DFT results

1. Ta(110) (clean surface), surface Ta atom (bonded to 10 Ta, and to 2 C and 2 O of the adsorbate; level with the adsorbate-free surface's top heavy atom; one of 2 alike) beside intact adsorbed Mo(CO)6, coverage 0.81 × 10¹⁴ cm⁻²: r2SCAN+rVV10 minimum bond distance r_min(Ta–Ta) 2.82 Å, largest bond length d(Ta–Ta) 3.29 Å, surface–adsorbate Ta–C bond length 2.20 Å, surface–adsorbate Ta–O bond length 2.28 Å